Computed values

With PBEsol ΔSCF on r²SCAN geometries, we obtain for a pair made of Te substituting for As and C substituting for As in ZB GaAs (charge 0, atom: C with 4 Ga at 2.02 to 2.05 Å, part of the defect) (remark: such values missed their lab check; one k-point can split like atoms by about 0.3 eV) a C 1s XPS chemical shift vs. C on the As site (q = -1) of 0.26 eV.

Calculations on the CHC–H bond-breaking step CH₂C* → CHC* + H* on Al-terminated D023-ZrAl₃(110) with rev-vdW-DF2 yield a C-H separation at the saddle point for the dissociating bond of 1.90 angstrom, a magnitude of the imaginary frequency at the transition state in the rigid-slab approximation of 726 cm⁻¹, a net Bader charge of the adsorbate at the transition state of -2.53 e and a ZPE correction to the forward barrier of -0.18 eV.

With LAK with a full core hole on r²SCAN geometries, we obtain for an O atom (neighbours Ga at 1.87 Å (which has 4 O), Ga at 1.93 Å (4 O), Ga at 1.94 Å (5 O)) in amorphous Ga₂O₃ (undefected host, quenched structure no. 6, broadening width 1 eV, energies corrected to reproduce the experimental peak in ZnO) (remark: not checked against measurements; a learned potential made the glass) a maximum cross-section σ_max of the 1st of 2 O K-edge absorption peaks of 1.37 Mb and a peak absorption cross section at the oxygen K edge (2nd peak out of 2) of 1.03 Mb.

With transition-state theory on r²SCAN+rVV10, we obtain for a single Cr adatom at a B step (with a triangular microfacet) of Ir(111) (remark: this method missed its lab check on barriers; the search for paths was incomplete; a saddle lies slightly off the traced path) a rate constant k(25 °C) per path for terrace hops of 4.3e+09 s⁻¹, a rate constant k(100 °C) per path for terrace hops of 1.5e+10 s⁻¹ and a rate constant k(250 °C) per path for terrace hops of 6.5e+10 s⁻¹.

Calculations on an O atom (bonded to 2 In and 2 Zn; 2.61 Å from the defect) at an O vacancy holding one H (charge +1; as H on metal; the missing O was bonded to 3 In and 1 Zn; nearest metals In at 2.0 Å, In at 2.1 Å, Zn at 2.5 Å, In at 2.6 Å and Zn at 3.2 Å) in amorphous InGaZnO_x (In/Ga/Zn molar ratio 2/1/3) with r²SCAN (remark: not checked against measurements; a learned potential made the glass; without the cell's charged background, about 0.2 eV higher per unit of positive charge; with the core hole its sign may differ) yield an initial-state O 1s core-level binding energy shift relative to the O average in the defect-free film of 0.09 eV and an O 1s binding energy shift in the initial-state approximation, relative to the same atom without the defect of 0.34 eV.

With r²SCAN+rVV10, we obtain for an isolated slab with 8 metal-atom layers built from bulk ferroelectric Pca21 HfO₂ in the (001) orientation (1 O²⁻ relocated to the positive face from the negative face for every 52 Å², 1 by 2 surface cell, polar direction parallel to c) (remark: not checked against measurements) a (d_5,6 − d_bulk)/d_bulk for cation planes numbered from the +P face of -0.1 %.

With ωB97X-D3(BJ), we obtain for an intermediate in the insertion reaction CoCl₂ + SiF₂ → Co(SiClF₂)Cl in the gas phase (quartet, with both the old and the new bonds) a Co-Cl bond length (bond that breaks during the reaction) of 2.41 angstrom, a Mayer bond order of the reaction's scissile Co–Cl bond of 0.47, a separation of the cobalt and silicon atoms between which the reaction forms a bond of 2.32 angstrom, a Co-Si MBO (bond formed on reaction) of 0.85, a separation of the silicon and chlorine atoms between which the reaction forms a bond of 2.22 angstrom and a Si-Cl MBO (bond formed on reaction) of 0.77.

With ωB97M-V/SMD//B3LYP-D4, we obtain for the second intermediate in the aqueous cleavage of the Si-O bond of Si(OH)3-OCH3 (a cluster model of deposited SiO2) by H3PO4 (3 further explicit waters, etchant at 1 mol/L, associative path; at this point: adduct) a WBI of the Si–O bond to the leaving group of 0.36, a partial charge on the central Si from IAO population analysis of 1.89 e and an IAO-derived partial atomic charge on the O being displaced of -0.57 e.

Calculations on gaseous MoCl3(NCMe) (name: (acetonitrile)trichloromolybdenum) with CCSD(T)//ωB97X-D3(BJ) (remark: not checked against measurements) yield a vertical ionization energy of 7.83 eV, an adiabatic ionization potential of 7.02 eV, a vertical electron affinity of 1.33 eV and an anion VDE (rearranged anion structure) of 3.11 eV.

Calculations on Ag substituting for Ti at the (113) twin boundary in C54 TiSi2 (substituting for Ti 0.5 Å from the boundary plane, one solute atom per 0.72 nm², with a the shortest axis and c the longest) with r²SCAN (remark: not checked against measurements) yield a segregation energy E_seg (zero: solute substituting in bulk TiSi₂, negative: bound) of -0.67 eV.

Calculations on O-vacancy defect near the interface between SiO₂ and Si(111) (depth 2.2 Å in a-SiO₂ from interface 2, site with 2 Si bonds, Fermi level at the Si valence-band maximum, referenced to O₂ molecules) with HSE06 (remark: one site in one model; the carrier is trapped on other atoms nearby; its rebonding leaves an atom further out short of a bond; not checked against measurements) yield a formation energy, charge state +1 of 6.01 eV.

Calculations on solid Cd(C8H18O4)(hfac)2 (C8H18O4 has SMILES COCCOCCOCCOC) (molecular crystal, Pna2₁ symmetry, Z = 4 per primitive cell) with rev-vdW-DF2 (remark: this method missed its lab check on differences between like compounds) yield a ΔZPE of sublimation of -4.0 kJ/mol.

With HSE06 on r²SCAN geometries, we obtain for an O atom (bonded to 2 In and 2 Ga; 3.36 Å from the defect) at an O vacancy (charge +2; the missing O was bonded to 1 In and 2 Ga; nearest metals Ga at 2.4 Å, In at 2.5 Å, Ga at 2.5 Å, In at 3.1 Å and Ga at 3.6 Å) in indium gallium oxide (amorphous, 1 In per 2 Ga) (remark: such values missed their lab check; a learned potential made the glass; includes a lasting rearrangement of the glass) a NQCC C_Q for ¹⁷O of 3.61 MHz.

With HSE06 ΔSCF on r²SCAN+rVV10 geometries, we obtain for an N atom (in N2O; bonded to N and O) of reacted N2O (turned into CH3N2O (with CH3 from the slab, on Si)) on CH₃/Si(111) (1 ML, atop) (adsorbed at an areal density of 0.87/nm²) (remark: not checked against measurements; other products may be lower; less sure, as electrons probably drifted into a level that the hole pulls down) a core-level N 1s binding-energy shift (relative to N bonded to N and O in gaseous N2O) of -7.78 eV.

With HSE06-D3(BJ), we obtain for the band of the O-H stretch of weakly hydrogen-bonded OH bonded to Si (the highest in wavenumber of 3 such; one mode per cell) at the reacting site after the step O-H* + HfI4 → O-HfI3* + HI on α-cristobalite SiO₂(101) surface with 4.9 single silanol groups per nm² (1.6 nm² supercell) (remark: such values missed their lab check in r2SCAN+rVV10; the product may have lower forms) a harmonic wavenumber of 3863 cm⁻¹.

With RPBE + transition-state theory with r²SCAN vibrations, we obtain for an adsorbed Si atom on the mixed Si/W termination of C11b WSi₂(110) (unreconstructed surface) (remark: the same calculation in r2SCAN missed its lab check on pure metals' adatoms; this ideal face wouldn't be stable in equilibrium) a log10 of the surface-defect hopping diffusivity in cm²/s at 300 °C, transverse to [1̄10] of -7.1.